Simulation summary

Crystal  Case  Functional  Remark  Arrhenius desorption activation energy of the intact molecule at 250 °C [eV]  log10 of the frequency factor for molecular desorption in s⁻¹ at 250 °C  Decadic logarithm of the molecular desorption rate constant in s⁻¹ at 150 °C  Decadic logarithm of the molecular desorption rate constant in s⁻¹ at 250 °C  Decadic logarithm of the molecular desorption rate constant in s⁻¹ at 350 °C  Decadic logarithm of the molecular desorption rate constant in s⁻¹ at 450 °C
a-SiO2 (4.1 OH/nm²)  acetylacetone (enol) adsorbed, 1.45 nm² cell  transition-state theory on r2SCAN+rVV10  not checked against measurements; one patch of a glass that a learned potential made; the slab has a lower form  1.06  18.1  5.5  7.9  9.5  10.7
a-HfO2 (6.7 OH/nm²)  SiH4 adsorbed, 1.19 nm² cell  transition-state theory on r2SCAN+rVV10  not checked against measurements; one patch of a glass that a learned potential made  0.29  14.3  10.8  11.5  11.9  12.2